First-principles data

formula	symmetry	case	method	remark	energy of formation [eV]
In3GaPAs3	P1	neutral In-on-P antisite, 32-atom cell, from the pure elements	PBEsol	-	2.30
ordered In₀.₆Ga₀.₄N	Cm, no. 8	neutral native N interstitial (Nᵢ), 30-atom cell, from the pure elements	MACE-MPA-0+D3(BJ) (machine-learned potential)	doubtful	2.25
ordered Hf₀.₇₅Zr₀.₂₅P	P3m1, no. 156	neutral P vacancy defect (VP) (site 2 of 4), 32-atom cell, from the pure elements	MS-B86bl	doubtful: it includes the strain energy of another functional's geometry	3.80
ordered Zr₀.₅Ti₀.₅Pd₇	P4/mmm, no. 123	neutral Pd vacancy defect (VPd) (site 1 of 5), 32-atom cell, from the pure elements	SevenNet-l3i5 (machine-learned potential)	-	0.92
AsCdPSi	I2₁2₁2₁, no. 24	neutral P vacancy defect (VP), 32-atom cell, from the pure elements	PBEsol+D3	doubtful: it includes the strain energy of another functional's geometry	2.75
Sn2S3Se	P3m1	neutral Se vacancy, 24-atom cell, from the pure elements	LAK	doubtful: it includes the strain energy of another functional's geometry	1.32
Ag₂F₅Pd	P1̄, no. 2	neutral Pd vacancy defect (VPd), 32-atom cell, from the pure elements	r2SCAN	doubtful	2.46
AuMg₃Pt₂	P4/mmm, no. 123	neutral antisite Mg on the Au sublattice (MgAu), 54-atom cell, from the pure elements	r2SCAN+SOC	doubtful: it includes the strain energy of another functional's geometry	0.77
Au₆Ba₂PdSi	R3̄m, no. 166	neutral native Ba interstitial (Baᵢ), 30-atom cell, from the pure elements	HSE06	doubtful: it includes the strain energy of another functional's geometry	0.63
CoRuSi₂Y₂	P4̄m2, no. 115	neutral Y vacancy defect (VY), 24-atom cell, from the pure elements	HSE06	doubtful: it includes the strain energy of another functional's geometry	3.78
Mo₃N₂	C2/c, no. 15	neutral native Mo interstitial (Moᵢ), 30-atom cell, Mo-rich	SevenNet-0 (machine-learned potential)	doubtful: it relaxed to a cell whose proportions differ from the given one's by over 8%	3.19
ordered Sn₀.₅Si₂.₅Ge₂C	P3m1, no. 156	neutral C vacancy defect (VC) (4-fold site), 36-atom cell, from the pure elements	r2SCAN+SOC	-	0.06
Cu₆PdPt	P4/mmm, no. 123	neutral Pd vacancy defect (VPd), 32-atom cell, from the pure elements	PET-OMat-S (machine-learned potential)	-	1.81
AlLiO₄Zn₂	I4̄2m, no. 121	neutral Zn vacancy defect (VZn), 40-atom cell, from the pure elements	vdW-DF	doubtful: it includes the strain energy of another functional's geometry	6.30
Mo₂NbReS₈	Imm2, no. 44	neutral S vacancy defect (VS) (site 4 of 4), 24-atom cell, from the pure elements	r2SCAN+D3(BJ)	-	3.26
Ti3GaC	Pm-3m	neutral Ga vacancy, 40-atom cell, from the pure elements	PET-OMat-S (machine-learned potential)	-	3.47
GaIr₆Ru	P4/mmm, no. 123	neutral B interstitial defect (Bᵢ), 32-atom cell, from the pure elements	r2SCAN	doubtful	0.34
LaNi4Cu	P-6m2	neutral Cu vacancy, 36-atom cell, from the pure elements	PET-OMat-S (machine-learned potential)	-	0.69
AlAs₅Ga₅Sb	Pm, no. 6	neutral F interstitial defect (Fᵢ), 24-atom cell, from the pure elements	r2SCAN	-	-2.50
AlCoFe	P3m1, no. 156	neutral antisite Fe on the Co sublattice (FeCo) (14-fold site), 36-atom cell, from the pure elements	SevenNet-0 (machine-learned potential)	-	0.32
Au₂InPd	I4̄m2, no. 119	neutral Au vacancy defect (VAu) (site 2 of 2), 32-atom cell, from the pure elements	PET-MAD-S 1.6 (machine-learned potential)	-	0.50
Ge₃SbTe₅Tl	Cm, no. 8	neutral antisite Sb on the Te sublattice (SbTe) (site 1 of 5), 30-atom cell, from the pure elements	r2SCAN	-	0.81
MgRhSi₂	Cmcm, no. 63	neutral Si vacancy defect (VSi), 32-atom cell, from the pure elements	PBEsol	-	1.63
C₃NbTa₂	P3̄m1, no. 164	neutral Nb vacancy defect (VNb), 48-atom cell, from the pure elements	PBEsol	doubtful	4.87
Zr2TiGeO8	C2/m	neutral O vacancy (next to 1 Ge and 2 Zr), 36-atom cell, from the pure elements	r2SCAN	-	4.49
LaNiP₂V	I4̄m2, no. 119	neutral antisite Ni on the vanadium sublattice (Ni_{V}), 25-atom cell, from the pure elements	HSE06	doubtful: it includes the strain energy of another functional's geometry	0.91
ordered Sn₁.₅GeSi₀.₅N₄	Cm, no. 8	neutral antisite Si on the Sn sublattice (SiSn) (4-fold site), 28-atom cell, from the pure elements	PET-OMAD-S (machine-learned potential)	doubtful: the cell isn't fully relaxed	-1.73
YScRhPt	P4mm	neutral Y-on-Sc antisite, 32-atom cell, from the pure elements	r2SCAN	-	0.29
Al₂GaN₃	C2/m, no. 12	neutral antisite Ga on the Al sublattice (GaAl) (site 1 of 2), 48-atom cell, from the pure elements	r2SCAN	doubtful: the cell isn't fully relaxed	2.66
Pt₃Se₈Sn	P2/m, no. 10	neutral antisite Se on the Pt sublattice (SePt) (site 3 of 3), 24-atom cell, from the pure elements	r2SCAN+D3(BJ)	-	1.96
Pt2Pd5Al	Pbam	neutral Pt vacancy, 32-atom cell, from the pure elements	r2SCAN+SOC	doubtful: it includes the strain energy of another functional's geometry	1.34
IrSc₃Te₂Y₃	P31m, no. 157	neutral native Ir interstitial (Irᵢ), 27-atom cell, from the pure elements	PBEsol	-	0.29